Simulation summary

At the PET-MAD-S 1.6 (machine-learned potential) level, Y4Te3Se5 (Fmm2) (remark: doubtful: the cell and its end members may not have kept one structure) shows a ΔH_mix relative to YTe2 (P4/nmm) and YSe2 (P4/nmm) of 29.67 meV/atom.